Simulation summary

a bilayer of SnSSe (S-Sn-Se from the bottom) in AbC BcA stacking (sites lettered from the bottom, anions in capitals) was studied in rev-vdW-DF2 (remark: not checked against measurements), where its electrostatic potential step (vacuum above minus below) equals 605.7 mV, its interlayer shear mode of rigid layers equals 13.9 cm-1 and its interlayer breathing mode of rigid layers equals 28.1 cm-1.

a bilayer of MoSiGeN4 (N-Ge-N-Mo-N-Si-N from the bottom) on WSi2N4 in AbBcBbA AcCbCcA stacking (sites lettered from the bottom, anions in capitals, strained to a common lattice) was studied in HSE06-D3(BJ) on r²SCAN+rVV10 geometries (remark: not checked against measurements), where its electrostatic potential step (vacuum above minus below) equals 581.5 mV.